Simulation summary

NbMn6Al6Si8 [C2] by r2SCAN meta-GGA -> volume 12.8 Å³ per atom
cubic Be3 Co1 [#221] by DFT (PBEsol) -> calculated band gap 0.00 eV